First-principles data

Within RPBE//rev-vdW-DF2, TiCp adsorbed on Si-terminated C54-TiSi2(111) (remark: the same calculation in rev-vdW-DF2 missed its lab check) is found to have a formation energy w.r.t. Ti(s) + CH4(g) + H2(g) of 4.35 eV.